Computed values

r2SCAN meta-GGA gives Ti on Al's site in rhombohedral LaAlO3 (R-3c) a Bader charge of the Ti atom (defect charge +1) of 2.32 e, a Bader charge of the Ti atom (defect charge 0) of 2.01 e and a Bader charge of the Ti atom (defect charge -1) of 1.79 e.